Relaxed structures from a DFT study of Ta at the Σ5 (210)[001] symmetric tilt grain boundary in bcc W

They can include metastable forms and reference structures, such as a clean host or a free molecule. Learned potentials proposed many of the starting structures, and made any amorphous part.

A slab (TaW145), relaxed in r2SCAN with the first 21 atoms held:
146
Lattice="12.676 0 0 0 7.0861 0 0 0 38.6" pbc="T T F"
W 5.509 6.376 17.733
W 2.324 6.441 17.822
W 8.72 6.402 17.778
W 11.882 6.481 17.849
W 0.792 4.147 18.247
W 3.969 4.187 18.225
W 7.107 4.219 18.223
W 10.26 4.182 18.231
W 5.672 1.766 18.973
W 8.247 1.747 19.135
W 3.168 1.678 19.284
W 10.762 1.746 19.426
W 0.662 1.762 19.589
W 5.533 4.149 20.318
W 2.357 4.187 20.337
W 8.745 4.184 20.334
W 11.898 4.22 20.34
W 4.002 6.439 20.74
W 7.122 6.482 20.714
W 0.82 6.38 20.831
W 10.286 6.406 20.784
W 2.315 4.888 6.498
W 11.898 4.889 6.5
W 0.769 2.865 7.105
W 3.87 2.883 7.124
W 10.344 2.883 7.126
W 7.11 2.753 7.167
W 2.369 0.748 7.742
W 5.526 0.805 7.741
W 8.691 0.804 7.744
W 11.845 0.75 7.747
W 0.769 5.675 8.386
W 3.94 5.684 8.373
W 10.276 5.683 8.377
W 7.108 5.754 8.457
W 5.527 3.578 9.098
W 8.69 3.576 9.102
W 2.354 3.546 9.159
W 11.861 3.547 9.162
W 0.769 1.4 9.837
W 3.947 1.422 9.826
W 7.109 1.432 9.847
W 10.268 1.423 9.831
W 5.532 6.385 10.514
W 8.686 6.384 10.518
W 2.364 6.38 10.551
W 11.849 6.38 10.556
W 3.946 4.267 11.245
W 0.768 4.273 11.271
W 7.109 4.262 11.251
W 10.27 4.267 11.254
W 5.522 2.139 11.944
W 8.697 2.14 11.949
W 2.348 2.136 11.966
W 11.865 2.138 11.97
W 7.112 0.01 12.647
W 0.766 0.018 12.689
W 3.929 0.014 12.656
W 10.286 0.016 12.669
W 2.349 4.983 13.395
W 5.522 4.988 13.37
W 8.697 4.989 13.38
W 11.864 4.984 13.402
W 3.936 2.858 14.046
W 7.109 2.859 14.032
W 0.768 2.858 14.088
W 10.279 2.859 14.067
W 2.342 0.714 14.797
W 5.521 0.712 14.758
W 8.703 0.714 14.775
W 11.864 0.719 14.816
W 3.937 5.699 15.517
W 7.11 5.695 15.503
W 10.28 5.708 15.538
W 0.767 5.717 15.569
W 5.537 3.55 16.15
W 2.37 3.56 16.175
W 8.675 3.561 16.162
W 11.854 3.561 16.184
W 3.955 1.411 16.802
W 7.11 1.399 16.758
W 10.23 1.431 16.883
W 0.779 1.456 16.979
W 5.547 1.457 21.583
W 8.775 1.432 21.677
W 2.374 1.414 21.764
W 11.895 1.403 21.802
W 0.793 3.55 22.413
W 3.958 3.564 22.392
W 7.148 3.56 22.375
W 10.329 3.563 22.404
W 2.392 5.702 23.045
W 5.56 5.718 22.993
W 8.724 5.71 23.023
W 11.895 5.699 23.058
W 7.139 0.721 23.75
W 0.808 0.717 23.81
W 3.986 0.716 23.765
W 10.302 0.715 23.785
W 2.393 2.86 24.52
W 5.559 2.859 24.477
W 8.725 2.859 24.491
W 11.895 2.864 24.532
W 0.807 4.988 25.187
W 3.978 4.988 25.177
W 7.139 4.98 25.156
W 10.308 4.991 25.183
W 2.398 0.016 25.908
W 5.563 0.018 25.876
W 8.716 0.019 25.888
W 11.895 0.018 25.916
W 0.81 2.146 26.631
W 3.98 2.135 26.606
W 7.137 2.141 26.598
W 10.305 2.138 26.61
W 2.39 4.273 27.31
W 5.555 4.271 27.294
W 8.725 4.272 27.298
W 11.901 4.272 27.315
W 0.803 6.386 28.03
W 3.966 6.391 28.049
W 7.141 6.384 27.979
W 10.32 6.388 28.032
W 2.379 1.433 28.74
W 5.561 1.411 28.737
W 8.731 1.41 28.738
W 11.899 1.434 28.744
W 3.971 3.533 29.425
W 7.143 3.546 29.398
W 10.312 3.556 29.416
W 0.803 3.599 29.455
W 2.362 5.702 30.167
W 5.568 5.671 30.158
W 8.725 5.686 30.161
W 11.903 5.717 30.169
W 0.81 0.832 30.809
W 7.143 0.754 30.817
W 10.343 0.771 30.848
Ta 3.964 0.732 30.973
W 2.406 2.935 31.459
W 5.609 2.901 31.502
W 8.716 2.877 31.483
W 11.838 2.906 31.451
W 7.164 4.824 32.105
W 4.035 4.924 32.055
W 10.228 4.945 32.06

A slab (TaW145), relaxed in r2SCAN with the first 21 atoms held:
146
Lattice="12.676 0 0 0 7.0861 0 0 0 38.6" pbc="T T F"
W 5.509 6.376 17.733
W 2.324 6.441 17.822
W 8.72 6.402 17.778
W 11.882 6.481 17.849
W 0.792 4.147 18.247
W 3.969 4.187 18.225
W 7.107 4.219 18.223
W 10.26 4.182 18.231
W 5.672 1.766 18.973
W 8.247 1.747 19.135
W 3.168 1.678 19.284
W 10.762 1.746 19.426
W 0.662 1.762 19.589
W 5.533 4.149 20.318
W 2.357 4.187 20.337
W 8.745 4.184 20.334
W 11.898 4.22 20.34
W 4.002 6.439 20.74
W 7.122 6.482 20.714
W 0.82 6.38 20.831
W 10.286 6.406 20.784
W 2.299 4.915 6.499
W 11.898 4.891 6.499
W 0.759 2.87 7.105
W 3.844 2.919 7.116
W 10.348 2.885 7.128
W 7.156 2.812 7.172
Ta 5.523 0.775 7.618
W 2.361 0.759 7.742
W 11.846 0.755 7.747
W 8.691 0.802 7.754
W 0.763 5.679 8.393
W 3.92 5.681 8.39
W 10.279 5.687 8.38
W 7.133 5.728 8.453
W 5.529 3.561 9.092
W 8.695 3.579 9.108
W 2.35 3.549 9.158
W 11.859 3.55 9.166
W 0.764 1.403 9.839
W 3.942 1.425 9.822
W 7.114 1.433 9.845
W 10.273 1.423 9.835
W 5.532 6.391 10.494
W 8.689 6.384 10.522
W 2.36 6.381 10.554
W 11.849 6.383 10.561
W 3.947 4.269 11.245
W 0.769 4.274 11.275
W 7.107 4.263 11.253
W 10.271 4.269 11.261
W 5.52 2.138 11.939
W 8.694 2.14 11.947
W 2.35 2.137 11.961
W 11.865 2.138 11.973
W 7.11 0.009 12.647
W 0.766 0.019 12.691
W 3.93 0.013 12.654
W 10.286 0.017 12.672
W 2.35 4.982 13.394
W 5.521 4.988 13.366
W 8.695 4.988 13.38
W 11.864 4.985 13.404
W 3.937 2.857 14.044
W 7.108 2.858 14.03
W 0.768 2.858 14.09
W 10.279 2.859 14.07
W 2.344 0.714 14.794
W 5.521 0.711 14.757
W 8.701 0.714 14.773
W 11.864 0.719 14.817
W 3.938 5.698 15.516
W 7.109 5.695 15.503
W 10.28 5.709 15.539
W 0.768 5.718 15.57
W 5.536 3.55 16.148
W 2.37 3.559 16.175
W 8.675 3.561 16.161
W 11.854 3.561 16.184
W 3.955 1.411 16.801
W 7.11 1.399 16.758
W 10.23 1.431 16.884
W 0.779 1.456 16.981
W 5.547 1.457 21.583
W 8.775 1.432 21.677
W 2.373 1.414 21.764
W 11.896 1.402 21.804
W 0.793 3.55 22.413
W 3.957 3.564 22.391
W 7.148 3.56 22.375
W 10.329 3.562 22.403
W 2.391 5.702 23.046
W 5.56 5.719 22.993
W 8.724 5.71 23.025
W 11.895 5.697 23.059
W 7.14 0.72 23.747
W 0.807 0.716 23.808
W 3.986 0.716 23.764
W 10.302 0.714 23.786
W 2.392 2.861 24.518
W 5.559 2.859 24.475
W 8.725 2.859 24.493
W 11.895 2.863 24.534
W 0.806 4.989 25.187
W 3.978 4.988 25.173
W 7.14 4.981 25.154
W 10.308 4.99 25.183
W 2.397 0.017 25.908
W 5.563 0.019 25.875
W 8.717 0.018 25.89
W 11.894 0.017 25.918
W 0.806 2.146 26.627
W 3.979 2.136 26.604
W 7.141 2.141 26.594
W 10.305 2.136 26.611
W 2.387 4.271 27.312
W 5.557 4.269 27.294
W 8.725 4.271 27.3
W 11.9 4.271 27.319
W 0.806 6.385 28.035
W 3.966 6.384 28.03
W 7.14 6.381 27.98
W 10.319 6.385 28.038
W 2.384 1.431 28.741
W 5.556 1.407 28.736
W 8.726 1.408 28.74
W 11.903 1.431 28.747
W 7.142 3.541 29.397
W 3.974 3.551 29.415
W 10.311 3.55 29.419
W 0.805 3.595 29.458
W 2.375 5.715 30.173
W 5.562 5.681 30.165
W 8.722 5.682 30.168
W 11.91 5.714 30.176
W 7.143 0.742 30.816
W 0.804 0.821 30.814
W 3.945 0.768 30.845
W 10.34 0.767 30.852
W 2.448 2.905 31.448
W 5.578 2.87 31.482
W 8.705 2.871 31.485
W 11.838 2.905 31.45
W 7.14 4.799 32.106
W 4.056 4.939 32.058
W 10.23 4.939 32.06
